1. alpha-gallium phosphate, +2.4% (0001) biaxial strain, out-of-plane dimension fixed: SevenNet-0 (machine-learned potential) E(ε) − E(0) 3.558 meV atom⁻¹, mean in-plane stress σ∥ (positive = tensile) 1.668 GPa
2. fluorite-type cobalt disilicide, -2.25% (111) biaxial strain, out-of-plane dimension fixed: PET-OMAD-S (machine-learned potential) E(ε) − E(0) 17.17 meV atom⁻¹, mean in-plane stress σ∥ (positive = tensile) -9.442 GPa
3. MgZnO2 (Pmc21, no. 26), uniaxial [100] strain of +1%: PET-OMat-S+D3(BJ) (machine-learned potential) E(ε) − E(0) 0.420 meV atom⁻¹, uniaxial tensile stress (negative in compression) 1.119 GPa
4. AlInGa2O6 (P-3m1), -0.75% biaxial strain in the (10-10) plane: PBEsol (remark: doubtful: it includes the strain energy of another functional's geometry) E(ε) − E(0) -0.786 meV atom⁻¹
5. RuCo2Ni2Si10 (I4mm, no. 107), (001) in-plane biaxial strain of -1.5%: SevenNet-0 (machine-learned potential) E(ε) − E(0) 1.029 meV atom⁻¹, mean in-plane stress σ∥ (positive = tensile) -0.902 GPa
6. δ-TaNi3, uniaxial [010] strain of -2.4%: EAM (force field) E(ε) − E(0) 6.711 meV atom⁻¹, uniaxial tensile stress (negative in compression) -7.741 GPa
7. Hf3ZrO8 (I-42m, no. 121), uniaxial [001] strain of -2%: PBEsol E(ε) − E(0) 4.928 meV atom⁻¹, uniaxial tensile stress (negative in compression) -7.040 GPa
8. NaLiTi2O4 (C2/m, no. 12), (001) in-plane biaxial strain of -1%: MACE-MPA-0 (machine-learned potential) E(ε) − E(0) 1.685 meV atom⁻¹, mean in-plane stress σ∥ (positive = tensile) -2.652 GPa
9. Sc3InAlN5 (Imm2, no. 44), +1.5% (001) biaxial strain, out-of-plane dimension fixed: PET-OMat-S (machine-learned potential) E(ε) − E(0) 7.409 meV atom⁻¹, mean in-plane stress σ∥ (positive = tensile) 6.752 GPa
10. InGaO3 (R32), +0.5% biaxial strain in the (0001) plane: PET-OMat-S (machine-learned potential) E(ε) − E(0) 0.580 meV atom⁻¹, mean in-plane stress σ∥ (positive = tensile) 1.508 GPa
11. ReMoO6 (P6/mmm, no. 191), (10-10) in-plane biaxial strain of +2%: PET-MAD-S 1.6 (machine-learned potential) E(ε) − E(0) 15.24 meV atom⁻¹, mean in-plane stress σ∥ (positive = tensile) 8.096 GPa
12. Hf3Ti2Ga3 (P63/mcm, no. 193), +2.4% (0001) biaxial strain, out-of-plane dimension fixed: r2SCAN E(ε) − E(0) 20.77 meV atom⁻¹, mean in-plane stress σ∥ (positive = tensile) 7.578 GPa
13. Sn3PtS8 (R-3m, no. 166), (0001) in-plane biaxial strain of +1.6%: vdW-DF E(ε) − E(0) 3.072 meV atom⁻¹, mean in-plane stress σ∥ (positive = tensile) 1.188 GPa
14. InTaO4 (Cmmm), -2% biaxial strain in the (100) plane: PET-MAD-S 1.6 (machine-learned potential) E(ε) − E(0) 14.81 meV atom⁻¹, mean in-plane stress σ∥ (positive = tensile) -10.20 GPa
15. W4S7Se (P3m1, no. 156), +2.4% (0001) biaxial strain, out-of-plane dimension fixed: PET-OMat-S+D3(BJ) (machine-learned potential) E(ε) − E(0) 16.95 meV atom⁻¹, mean in-plane stress σ∥ (positive = tensile) 6.077 GPa
16. ScGaAl2O6 (R3, no. 146), +1.5% uniaxial deformation along [0001], cell otherwise fixed: MACE-MPA-0 (machine-learned potential) E(ε) − E(0) 1.924 meV atom⁻¹, uniaxial tensile stress (negative in compression) 4.201 GPa